First-principles data

Crystal & Space group & System & Method & Remark & Result \\
\hline
O-precovered Rh(111) (7.9 O per nm²) with adsorbed CCHCHCHCO & - & surface cell area 1.01 nm² & optB88-vdW//rev-vdW-DF2 & the same calculation in rev-vdW-DF2 missed its lab check on clean surfaces; the layer rearranges into a higher form than its reference, and a lower one may exist; the search may have missed a lower arrangement of the layer & formation energy taking CH$_4$(g), H$_2$O(g) and H$_2$(g) as reference states 7.03 eV; change in adsorption energy relative to the clean surface (positive = weaker binding) 1.92 eV \\
gaseous cyclohexene & - & - & ωB97X-D3(BJ) & - & zero-point energy 4.019 eV \\
SiH(NMe2)3 adsorbed on Si(111), with one CH3 on each top Si atom & - & coverage 0.87 × 10¹⁴ cm⁻², molecular state & r2SCAN+rVV10 & - & closest-contact distance between adsorbate H and surface H atoms not bonded to each other 2.24 Å \\
pristine Mo(110) & - & reaction Mo(PhEt)2 → C16H19Mo* + H* (by C-H scission; Mo(PhEt)2 = bis(ethylbenzene)molybdenum) at a full inhibitor layer of butylphosphonic acid (bound by BuPO3H2 → PC4H10O3* + ½ H2; 5.9 per nm²), surface cell area 1.54 nm², p = 10 Pa & transition-state theory on rev-vdW-DF2//r2SCAN+rVV10 & not checked against measurements; from a constrained structure, not a true saddle; the final products' energy is unknown; the inhibitors move aside, over an unknown barrier; with estimated vibrations & log10 of the net rate per site in s⁻¹ at 150 °C, ignoring competing reactions -129.1; log10 of the net rate per site in s⁻¹ at 250 °C, ignoring competing reactions -104.8; log10 of the net rate per site in s⁻¹ at 350 °C, ignoring competing reactions -88.3 \\
bare Ru(0001) surface & - & Cl atom (in Cl2Si; bonded to Si) of reacted Si2Cl6 (split into ClSi (on Ru), 3 × Cl (on Ru) and Cl2Si (on Ru)), coverage 0.99 × 10¹⁴ cm⁻² & r2SCAN+rVV10 & other products may be lower & Cl-Si bond distance 2.06 Å; vertical offset Δz from the highest non-H atom of the pre-adsorption surface 3.7 Å \\
amorphous-phase InGaZnO$_4$ & - & O atom (of a hydroxyl; neighbours In at 2.19 Å (which has 6 O), In at 2.21 Å (5 O), In at 2.30 Å (5 O); H at 0.971 Å; 0.97 Å from the defect) at an O vacancy holding two H (charge +2; as one H on metal and a hydroxyl; the missing O was bonded to 2 Ga and 1 Zn; nearest metals Ga at 2.0 Å, Zn at 2.1 Å, Ga at 2.5 Å, Ga at 3.1 Å and In at 3.4 Å) & r²SCAN & such values missed their lab check; a learned potential made the glass & electric quadrupole coupling constant C_Q of the O-17 nucleus -5.65 MHz; quadrupolar asymmetry parameter η$_Q$ 0.37 \\
bare Ir(111) surface & - & C atom (bonded to 2 H and 2 C; C-C 1.51 to 1.52 Å) of intact adsorbed BuSH, coverage 0.98 × 10¹⁴ cm⁻² & r2SCAN ΔSCF on r2SCAN+rVV10 geometries & its lab check passed, but had no case like this & binding energy of the C 1s photoemission line (zero at the Fermi level, calibrated using one measured line) 284.30 eV \\
amorphous Ta2O5 with 4.7 OH per nm² & - & HfCl4 adsorbed on a full inhibitor layer of acetic acid (bound by AcOH + OH* → C2H3O2* + H2O; 3.9 per nm²), 1.27 nm² cell & r2SCAN+rVV10 & one patch of a glass that a learned potential made; the slab has a lower form & minimum Hf(molecule)–O(inhibitor) distance 2.11 Å; height of the precursor's Hf relative to the undisturbed layer's topmost non-H atom -0.9 Å; Q$_{Bader}$(adsorbate) -0.10 e \\
pristine Pt(111) & - & reaction MoCl5 → MoCl4* + Cl* at a full inhibitor layer of acetic acid (bound by AcOH → C2H3O2* + ½ H2; 7.2 per nm²), 1.67 nm² supercell & r2SCAN+rVV10 & not checked against measurements; a surface atom is drawn up, over an unknown barrier; an inhibitor lifts off the surface, over an unknown barrier; an unconfirmed saddle; includes a rearrangement of the surface; the adsorbed precursor is ionized, so this holds only at about one per cell; the inhibitors move aside, over an unknown barrier & transition-state energy relative to the adsorbed state 2.25 eV \\
gas-phase reaction SeCl2 + H2O → SeCl(OH) + HCl & - & - & transition-state theory on r2SCAN-D4//PBE0-D3(BJ) & not checked against measurements; the barrier from the reactants' complex may be much higher & lg(k′/s⁻¹) at 200 °C and 100 Pa coreactant partial pressure, pseudo-first-order -4.6; lg(k′/s⁻¹) at 300 °C and 100 Pa coreactant partial pressure, pseudo-first-order -3.4; lg(k′/s⁻¹) at 400 °C and 100 Pa coreactant partial pressure, pseudo-first-order -2.5 \\
gas-phase reaction CoCp2 + H2 → CoCpH + CpH & - & - & PBE0-D3(BJ) & not checked against measurements; a ground state's spin is unsure & reaction enthalpy ΔH$_r$ at T = 298 K 144.7 kJ/mol; reaction entropy at 298 K and 1 bar 81 J/(mol K) \\
amorphous-phase In$_2$O$_3$ & - & In atom (bonded to 5 O; 2.42 Å from the defect) at interstitial H (charge -1; as a hydroxyl; nearest metals In at 2.2 Å, In at 2.4 Å, In at 2.5 Å, In at 3.0 Å and In at 3.4 Å) & r²SCAN & such values missed their lab check, which had only other elements; a learned potential made the glass; it may ionize in a larger cell; metals trap two of the electrons, and in HSE06 such forms are almost never as stable as charge +1 & C_Q (e²qQ/h) of ¹¹⁵In -246 MHz; quadrupolar asymmetry parameter η$_Q$ 0.66 \\
a-InZnO (In:Zn = 1:3) & - & O atom (bonded to 3 Zn; to 4 Zn without the defect; 3.32 Å from the defect) at an O vacancy (charge 0; the missing O was bonded to 2 In and 2 Zn; nearest metals In at 1.7 Å, Zn at 2.3 Å, In at 2.5 Å, Zn at 2.6 Å and Zn at 3.1 Å) & HSE06 on r2SCAN geometries & such values missed their lab check; a learned potential made the glass; it may ionize in a larger cell; includes a lasting rearrangement of the glass & electric quadrupole coupling constant C_Q of the O-17 nucleus 4.47 MHz \\
isolated He⁰–Nb⁰ atom pair & - & lowest state found, impact parameter b = 0, vs. E$_{cm}$ & scalar-relativistic PBE0 & not checked against measurements & apsis of the collision at 1000 eV 0.2592 Å; apsis of the collision at 3000 eV 0.1461 Å \\
vitreous TiO$_2$ & - & one Ar atom, at the bottleneck of one simulation cell, within a ring of 5 Ti and 5 O, centered 1.36 Å from the nearest atom of the unperturbed glass, shortest contact Ar···O 2.40 Å & r2SCAN+rVV10 & not checked against measurements; a learned potential made the glass & activation energy for permeation, from the gas phase to the top of the easiest path through the glass 3.88 eV; migration energy E$_m$ (deepest site to the peak of the lowest-barrier path across the glass) 2.75 eV; ZPVE contribution to the permeation energy barrier 0.03 eV \\
H/RuAl(110) with 23.9 H atoms nm⁻² adsorbed on the originally clean surface & - & removal of one surface atom as AlH3(g), 1.00 nm² surface cell & rev-vdW-DF2//r2SCAN+rVV10 & not checked against measurements; an upper bound; its electronic state is in doubt; r2SCAN+rVV10's magnetism here may be an artefact & lowest removal energy found among the sites, with any ligands supplied by the surface 5.16 eV \\
the gas-phase dissociative electron attachment e⁻ + Sn(OAc)2 → Sn(OAc)⁻ (rearranged) + OAc & - & - & PBE0-D3(BJ)//ωB97X-D3(BJ) & not checked against measurements & thermodynamic threshold energy at 0 K 3.12 eV \\
β-silicon nitride & P6$_3$/m & platinum substitutional on silicon (Pt$_{\mathrm{Si}}$), charge +1, spin 1/2, about Cs symmetry, nucleus: N with 3 Si at 1.71 to 1.73 Å, 4.39 Å from the atom with the most spin & DD-PBE0 on HSE06 geometries & - & ¹⁴N Fermi contact hyperfine constant 4.27 MHz; ¹⁴N anisotropic hyperfine constant b (A∥ = a + 2b) 1.50 MHz; e²Qq/h (¹⁴N) -2.08 MHz; net spin within the atom's Voronoi cell 0.026 electrons \\
HF-dosed m-HfO$_2$($\bar{1}$11), initially clean, at an uptake of 0.8 HF nm⁻² & - & 1.31 nm² surface cell & r2SCAN+rVV10 & a rebuilt layer, which a real surface needn't reach & mean Bader charge before modification of surface Hf bonded to 1 F of the added atoms 2.69 e; avg. Bader partial charge, surface Hf carrying 1 added F, after modification 2.75 e; pre-modification average Hf–O back-bond distance (bonds that remain unbroken) at surface Hf sites that bind 1 added F 2.172 Å; d$_{bb}$(Hf–O), mean over intact back bonds, after modification, surface Hf bonded to 1 added F 2.159 Å \\
electron ionization of gaseous SiH(OH)$_3$ with neutral loss of SiH(OH)$_2$ to leave OH⁺ and 2 free electrons & - & - & ωB97M-V//ωB97X-D3(BJ) & not checked against measurements & thermodynamic threshold energy at 0 K 18.79 eV \\
non-crystalline In–Ga–Zn oxide with [In]:[Ga]:[Zn] = 4:2:3 & - & O atom (bonded to 3 In and 1 Zn; 2.42 Å from the defect) at an O vacancy (charge +2; the missing O was bonded to 2 In and 2 Zn; nearest metals In at 2.2 Å, Zn at 2.3 Å, Zn at 2.4 Å, In at 2.5 Å and In at 3.4 Å) & HSE06 on r2SCAN geometries & such values missed their lab check; a learned potential made the glass & electric quadrupole coupling constant C_Q of the O-17 nucleus -3.74 MHz \\
Ta(NH$_3$)F$_5$(ads) → Ta(NH$_3$)F$_4$(ads) + F(ads) on ε-TaN(10$\bar{1}$1) (N termination) & - & - & rev-vdW-DF2 & - & length of the breaking Ta-F bond in the transition state 2.99 Å; magnitude of the imaginary frequency at the transition state in the rigid-slab approximation 55 cm^-1; net QTAIM charge on the adsorbate in the transition state -0.80 e; ΔE$_{ZPE}$‡ for the forward reaction -0.02 eV \\
gas-phase dissociative electron attachment e⁻ + InMe2(OiPr) → InMe(OiPr) + CH3⁻ & - & - & CCSD(T)//ωB97X-D3(BJ) & not checked against measurements & thermodynamic threshold energy at 0 K 2.61 eV \\
non-crystalline In–Ga–Zn oxide with [In]:[Ga]:[Zn] = 2:1:2 & - & In atom (bonded to 5 O; 3.00 Å from the defect) at interstitial H (charge -1; as H on metal; nearest metals In at 1.8 Å, Zn at 1.8 Å, In at 3.0 Å, Zn at 3.1 Å and Zn at 3.2 Å) & HSE06 on r2SCAN geometries & such values missed their lab check, which had only other elements; a learned potential made the glass; usually not the lowest form at this charge & C_Q (e²qQ/h) of ¹¹⁵In -194 MHz \\